Computed values

Compound & Theory & Remark & Result & observed \\
\hline
CaF$_2$ (110)/AgMg (110) interface & r2SCAN+rVV10 & this method failed a lab check: a work of adhesion's change between two substrates & work of separation 0.58 J/m²; interfacial work of adhesion (bounded above by 2γ of the metal) 0.58 J/m²; equilibrium contact angle 118 degrees & - \\
Mo$_3$Si/Si (001) contact & r2SCAN with HSE06 band edges & this method failed its lab check & n-SBH 0.55 eV; p-SBH 0.57 eV & - \\
TaPd$_2$/AlGaN$_2$ (10$\bar{1}$0) contact & r2SCAN with HSE06 band edges & this method failed its lab check & n-SBH 1.69 eV; p-SBH 2.49 eV & - \\
PbFCl-type BaHBr (101) covered by rhombohedral Al$_2$O$_3$ (0001) & r2SCAN+rVV10 & - & work of separation 1.13 J/m²; shortest nearest-neighbor distance across the interface 1.66 Å; interfacial dipole 0.04 eV & - \\
Nb/GaN (10$\bar{1}$0) contact & r2SCAN with HSE06 band edges & this method failed its lab check & n-SBH 0.54 eV; p-SBH 2.61 eV & Nb on GaN: Schottky barrier for electrons 0.63 eV (n-type, ideality factor 1.5) \\
hexagonal Dy (0001) covered by cubic LaH$_2$ (111) & r2SCAN+rVV10 & - & work of separation 1.56 J/m²; shortest nearest-neighbor distance across the interface 2.26 Å; contact potential -0.85 eV & - \\
bilayer Ta3SeI7 & r2SCAN+rVV10 & - & work of separation 0.274 J/m²; interlayer sliding stiffness 12.1 GPa/nm; interlayer gap between outermost atomic planes 3.159 Å & - \\
AuCu3-type TmIn$_3$ (100)/cubic ZnSe$_2$ (100) & r2SCAN+rVV10 with HSE06 band edges & this method failed a lab check: a barrier's change between two metals on one substrate; 4f levels left out & n-SBH 0.93 eV; p-SBH 0.72 eV & - \\
CoSi$_2$/InGaP$_2$ (001) contact & r²SCAN & - & areal energy density of the interface 1.32 J/m² & - \\
Pd (110)/1L MoSi$_2$N$_4$ & r2SCAN+rVV10 & - & work of separation without relaxation 0.748 J/m²; vertical separation d$_z$ at the interface 2.352 Å; work function Φ of the contact 4.912 eV; vacuum level shift on adding the 2D layer -0.971 eV & - \\
tetragonal ZnGeAs$_2$ (110) covered by tetragonal AlInP$_2$ (100) [zincblende (110)] & r2SCAN+rVV10 & - & work of separation 1.91 J/m²; distance between the closest film and substrate atoms 2.33 Å; interfacial dipole -0.02 eV & - \\
TaRu on GaP(001) & r²SCAN & - & areal energy density of the interface 0.75 J/m² & - \\
BeO (10$\bar{1}$0)/Au (111) interface & r2SCAN+rVV10 with HSE06 band edges & - & n-SBH 5.77 eV & - \\
CdS$_{0.5}$Se$_{0.5}$–MgSe heterointerface on MgSe(001) & HSE06 + SOC & - & CBO (second layer relative to the first layer) 1.263 eV; VBO (first layer relative to the second layer) 0.590 eV; calculated band gap of the first layer 1.672 eV; calculated band gap of the second layer 3.524 eV & - \\
In$_{0.375}$Al$_{0.625}$As$_{0.375}$Sb$_{0.625}$–Al$_{0.125}$Ga$_{0.875}$Sb heterointerface on GaSb(001) & HSE06 + SOC & - & CBO (second layer relative to the first layer) -0.092 eV; VBO (first layer relative to the second layer) -0.384 eV; calculated band gap of the first layer 1.192 eV; calculated band gap of the second layer 0.716 eV & - \\
hexagonal WC (11$\bar{2}$0) covered by monoclinic Ta$_2$O$_5$ (100) & r2SCAN+rVV10 & an idealized interface; this method failed its lab check & clamped-ion interfacial 1/C -1.7 m²/F; EOT increase with ions held fixed -0.6 Å & - \\
interface between a-Hf$_{0.7}$Nb$_{0.3}$O$_{2.15}$ and 1L WS$_2$ & dielectric-dependent PBE0 & a learned potential made the glass; this method failed its lab check & calculated electronic band gap of the insulating layer 5.572 eV & - \\
interface between a-Hf$_2$Ta$_2$O$_9$ and GaN & r2SCAN with hybrid band edges & a learned potential made the glass; this method failed a lab check: barrier for electrons & conduction band offset (CBO, the insulator relative to the semiconductor) 1.383 eV & - \\
orthorhombic Rb$_2$P$_3$ (111) covered by cubic FeRh (100) & r2SCAN+rVV10 & this method failed a lab check: work of separation & work of separation 1.82 J/m² & - \\
cubic HoTl (111) covered by rhombohedral Y$_2$C (0001) & r2SCAN+rVV10 & - & work of separation 1.99 J/m²; shortest nearest-neighbor distance across the interface 3.00 Å; contact potential -0.08 eV & - \\
W(110) on ZnF2(100) (rutile structure) & r2SCAN+rVV10 with HSE06 band edges & the interface didn't stay intact & n-SBH 1.50 eV & - \\
Ca(001) on LaOBr(001) (matlockite structure) & r2SCAN+rVV10 & this method failed a lab check: a work of adhesion's change between two substrates & work of separation 0.29 J/m²; interfacial work of adhesion (bounded above by 2γ of the metal) 0.29 J/m²; equilibrium contact angle 118 degrees & - \\
interface between a-Ga$_{0.8}$Ge$_{0.2}$O$_{1.6}$ and Si & dielectric-dependent PBE0 & a learned potential made the glass; this method failed its lab check & calculated electronic band gap of the insulating layer 4.819 eV & - \\
1L WSe$_2$ covered by trigonal La$_2$O$_3$ (0001) & r2SCAN+rVV10 & this method missed its lab check & film k-value (static, out-of-plane) 25.1 & - \\